First-principles data

C on B's site in h-BN [P63/mmc] (at the measured lattice, charge 0, spin 1/2, about C3v symmetry, nucleus: B with 3 N at 1.44 to 1.45 Å, 3.54 Å from the atom with the most spin, mean of 3 alike) was studied in HSE (remark: in a test radical the isotropic part was over 25% off the all-electron value), where its isotropic ¹¹B hyperfine coupling a equals 0.04 MHz and its axial ¹¹B hyperfine coupling b (A∥ = a + 2b) equals 0.52 MHz.